{"compound": "SnSi2O6", "space_group": "#15", "method": "an optimally tuned hybrid (PBE-based, with a spin-orbit correction)", "calculated lowest direct band gap minus fundamental band gap from the optimally tuned hybrid [eV]": 0.07}
{"compound": "Ba4Sn3O10", "space_group": "#64", "method": "an optimally tuned hybrid (PBE-based, with a spin-orbit correction)", "calculated lowest direct band gap minus fundamental band gap from the optimally tuned hybrid [eV]": 0.02}